Simulation summary

At the r2SCAN+rVV10 level, layered hexagonal (held flat) GaN with B on 4.17% of the cation sites (clamped to the wurtzite phase's (0001) plane at -2% biaxial strain, one quasi-random Ga46B2N48 cell) shows a mean Bader charge on Ga atoms of 1.67 e, a mean Bader charge on B atoms of 2.29 e and a mean Bader charge on N atoms of -1.70 e.